Simulation summary

r2SCAN gives CuGa6 (Cmcm) an interband imaginary permittivity ε″ at 3 eV of 11 and an interband imaginary permittivity ε″ at 5 eV of 3.4.
r2SCAN predicts that Ti3NSe (Cmcm, orthorhombic) has an interband imaginary permittivity ε″ at 3 eV of 12 and an interband imaginary permittivity ε″ at 5 eV of 7.4.
r2SCAN gives La4Zn3 (R-3m) an interband imaginary permittivity ε″ at 3 eV of 8.1 and an interband imaginary permittivity ε″ at 5 eV of 4.5.
r2SCAN gives CrCo5Al4 intermetallic (P4/mmm, tetragonal) an interband imaginary permittivity ε″ at 0.5 eV of 45, an interband imaginary permittivity ε″ at 0.75 eV of 36, an interband imaginary permittivity ε″ at 1 eV of 28, an interband imaginary permittivity ε″ at 1.25 eV of 26, an interband imaginary permittivity ε″ at 1.5 eV of 21 and an interband imaginary permittivity ε″ at 2 eV of 18.
r2SCAN gives Sc3CuAg2 (P4/mmm) an interband imaginary permittivity ε″ at 3 eV of 8.0 and an interband imaginary permittivity ε″ at 5 eV of 7.0.
r2SCAN predicts that LaNi4Rh intermetallic (Cmmm, orthorhombic) has an interband imaginary permittivity ε″ at 0.5 eV of 65, an interband imaginary permittivity ε″ at 0.75 eV of 47, an interband imaginary permittivity ε″ at 1 eV of 41, an interband imaginary permittivity ε″ at 1.25 eV of 38, an interband imaginary permittivity ε″ at 1.5 eV of 33 and an interband imaginary permittivity ε″ at 2 eV of 26.
r2SCAN+rVV10 gives the scandium bismuth telluride Sc5Bi4Te (I4/m, tetragonal) an interband imaginary permittivity ε″ at 3 eV of 15 and an interband imaginary permittivity ε″ at 5 eV of 8.0.
r2SCAN gives Mg3Pt5 intermetallic (Cmmm, orthorhombic) an interband imaginary permittivity ε″ at 3 eV of 11 and an interband imaginary permittivity ε″ at 5 eV of 5.6.
r2SCAN+rVV10 predicts that CaIn2Bi5 intermetallic (I4/mmm, tetragonal) has an interband imaginary permittivity ε″ at 0.5 eV of 122, an interband imaginary permittivity ε″ at 0.75 eV of 70, an interband imaginary permittivity ε″ at 1 eV of 50, an interband imaginary permittivity ε″ at 1.25 eV of 45, an interband imaginary permittivity ε″ at 1.5 eV of 38 and an interband imaginary permittivity ε″ at 2 eV of 20.
r2SCAN predicts that Pd4Ag3Au2 intermetallic (C2/m, monoclinic) has an interband imaginary permittivity ε″ at 0.5 eV of 49, an interband imaginary permittivity ε″ at 0.75 eV of 31, an interband imaginary permittivity ε″ at 1 eV of 28, an interband imaginary permittivity ε″ at 1.25 eV of 25, an interband imaginary permittivity ε″ at 1.5 eV of 24 and an interband imaginary permittivity ε″ at 2 eV of 17.
r2SCAN predicts that BaCaMg intermetallic (I4mm, tetragonal) has an interband imaginary permittivity ε″ at 0.5 eV of 67, an interband imaginary permittivity ε″ at 0.75 eV of 39, an interband imaginary permittivity ε″ at 1 eV of 31, an interband imaginary permittivity ε″ at 1.25 eV of 23, an interband imaginary permittivity ε″ at 1.5 eV of 12 and an interband imaginary permittivity ε″ at 2 eV of 7.1.
r2SCAN gives Cr2Al intermetallic (I4/mmm, tetragonal) an interband imaginary permittivity ε″ at 0.5 eV of 22, an interband imaginary permittivity ε″ at 0.75 eV of 19, an interband imaginary permittivity ε″ at 1 eV of 19, an interband imaginary permittivity ε″ at 1.25 eV of 27, an interband imaginary permittivity ε″ at 1.5 eV of 27 and an interband imaginary permittivity ε″ at 2 eV of 22.
r2SCAN+rVV10 gives Ba6PdPt2 intermetallic (P-31m, trigonal) an interband imaginary permittivity ε″ at 0.5 eV of 30, an interband imaginary permittivity ε″ at 0.75 eV of 22, an interband imaginary permittivity ε″ at 1 eV of 17, an interband imaginary permittivity ε″ at 1.25 eV of 14, an interband imaginary permittivity ε″ at 1.5 eV of 11 and an interband imaginary permittivity ε″ at 2 eV of 7.9.
r2SCAN gives MoRhPt intermetallic (Imm2, orthorhombic) an interband imaginary permittivity ε″ at 0.5 eV of 49, an interband imaginary permittivity ε″ at 0.75 eV of 40, an interband imaginary permittivity ε″ at 1 eV of 41, an interband imaginary permittivity ε″ at 1.25 eV of 45, an interband imaginary permittivity ε″ at 1.5 eV of 46 and an interband imaginary permittivity ε″ at 2 eV of 46.
r2SCAN predicts that the strontium iridium carbide Sr4Ir3C5 (C2/m, monoclinic) has an interband imaginary permittivity ε″ at 0.5 eV of 24, an interband imaginary permittivity ε″ at 0.75 eV of 8.1, an interband imaginary permittivity ε″ at 1 eV of 8.1, an interband imaginary permittivity ε″ at 1.25 eV of 8.0, an interband imaginary permittivity ε″ at 1.5 eV of 6.1 and an interband imaginary permittivity ε″ at 2 eV of 6.4.
r2SCAN predicts that TiMnCoPt (F-43m) has an interband imaginary permittivity ε″ at 0.5 eV of 46, an interband imaginary permittivity ε″ at 0.75 eV of 19, an interband imaginary permittivity ε″ at 1 eV of 14, an interband imaginary permittivity ε″ at 1.25 eV of 11, an interband imaginary permittivity ε″ at 1.5 eV of 16 and an interband imaginary permittivity ε″ at 2 eV of 31.
r2SCAN gives Y3Cu2Au (P-3m1) an interband imaginary permittivity ε″ at 3 eV of 6.7 and an interband imaginary permittivity ε″ at 5 eV of 7.4.
r2SCAN predicts that Sr3Cu2Zn4 intermetallic (C2/m, monoclinic) has an interband imaginary permittivity ε″ at 0.5 eV of 98, an interband imaginary permittivity ε″ at 0.75 eV of 59, an interband imaginary permittivity ε″ at 1 eV of 32, an interband imaginary permittivity ε″ at 1.25 eV of 23, an interband imaginary permittivity ε″ at 1.5 eV of 16 and an interband imaginary permittivity ε″ at 2 eV of 10.
r2SCAN predicts that the francium mercury fluoride FrHg3F9 (P6/mmm, hexagonal) has an interband imaginary permittivity ε″ at 0.5 eV of 7.5, an interband imaginary permittivity ε″ at 0.75 eV of 3.7, an interband imaginary permittivity ε″ at 1 eV of 1.5, an interband imaginary permittivity ε″ at 1.25 eV of 0.76, an interband imaginary permittivity ε″ at 1.5 eV of 0.22 and an interband imaginary permittivity ε″ at 2 eV of 0.10.
r2SCAN predicts that Mg4GaSn2 intermetallic (I4/mmm, tetragonal) has an interband imaginary permittivity ε″ at 3 eV of 17 and an interband imaginary permittivity ε″ at 5 eV of 2.6.
r2SCAN gives Ba2CoIrGa6 (R-3m) an interband imaginary permittivity ε″ at 0.5 eV of 32, an interband imaginary permittivity ε″ at 0.75 eV of 28, an interband imaginary permittivity ε″ at 1 eV of 24, an interband imaginary permittivity ε″ at 1.25 eV of 25, an interband imaginary permittivity ε″ at 1.5 eV of 23 and an interband imaginary permittivity ε″ at 2 eV of 17.
r2SCAN predicts that V4GaSn intermetallic (P4/mmm, tetragonal) has an interband imaginary permittivity ε″ at 0.5 eV of 11, an interband imaginary permittivity ε″ at 0.75 eV of 16, an interband imaginary permittivity ε″ at 1 eV of 13, an interband imaginary permittivity ε″ at 1.25 eV of 19, an interband imaginary permittivity ε″ at 1.5 eV of 20 and an interband imaginary permittivity ε″ at 2 eV of 26.
r2SCAN predicts that the ytterbium platinum silicide YbPt2Si2 (I4/mmm, tetragonal) has an interband imaginary permittivity ε″ at 3 eV of 6.7 and an interband imaginary permittivity ε″ at 5 eV of 7.6.
r2SCAN gives Mg4Pt2GeSi (P-6m2, hexagonal) an interband imaginary permittivity ε″ at 0.5 eV of 16, an interband imaginary permittivity ε″ at 0.75 eV of 13, an interband imaginary permittivity ε″ at 1 eV of 11, an interband imaginary permittivity ε″ at 1.25 eV of 12, an interband imaginary permittivity ε″ at 1.5 eV of 13 and an interband imaginary permittivity ε″ at 2 eV of 19.
r2SCAN gives Ba3CaZn4 intermetallic (P4/mmm, tetragonal) an interband imaginary permittivity ε″ at 3 eV of 4.0 and an interband imaginary permittivity ε″ at 5 eV of 2.9.
r2SCAN gives Zr6NbAl5 intermetallic (P2/m, monoclinic) an interband imaginary permittivity ε″ at 0.5 eV of 67, an interband imaginary permittivity ε″ at 0.75 eV of 53, an interband imaginary permittivity ε″ at 1 eV of 40, an interband imaginary permittivity ε″ at 1.25 eV of 38, an interband imaginary permittivity ε″ at 1.5 eV of 34 and an interband imaginary permittivity ε″ at 2 eV of 25.
r2SCAN predicts that HfZr2Co2 intermetallic (P4/mbm, tetragonal) has an interband imaginary permittivity ε″ at 0.5 eV of 62, an interband imaginary permittivity ε″ at 0.75 eV of 51, an interband imaginary permittivity ε″ at 1 eV of 50, an interband imaginary permittivity ε″ at 1.25 eV of 50, an interband imaginary permittivity ε″ at 1.5 eV of 39 and an interband imaginary permittivity ε″ at 2 eV of 24.
r2SCAN gives Ca2Pd4Zn3 intermetallic (Cmce, orthorhombic) an interband imaginary permittivity ε″ at 3 eV of 8.6 and an interband imaginary permittivity ε″ at 5 eV of 4.6.
r2SCAN predicts that the strontium rhodium palladium germanide Sr2Rh3PdGe4 (P-4m2, tetragonal) has an interband imaginary permittivity ε″ at 0.5 eV of 104, an interband imaginary permittivity ε″ at 0.75 eV of 60, an interband imaginary permittivity ε″ at 1 eV of 38, an interband imaginary permittivity ε″ at 1.25 eV of 30, an interband imaginary permittivity ε″ at 1.5 eV of 18 and an interband imaginary permittivity ε″ at 2 eV of 8.2.
r2SCAN gives NbMoCo intermetallic (Fddd, orthorhombic) an interband imaginary permittivity ε″ at 3 eV of 24 and an interband imaginary permittivity ε″ at 5 eV of 13.
r2SCAN predicts that LaCF (C2/m, monoclinic) has an interband imaginary permittivity ε″ at 3 eV of 3.1 and an interband imaginary permittivity ε″ at 5 eV of 2.5.
r2SCAN predicts that LaBi2O4Se (P4/mmm, tetragonal) has an interband imaginary permittivity ε″ at 3 eV of 1.3 and an interband imaginary permittivity ε″ at 5 eV of 9.1.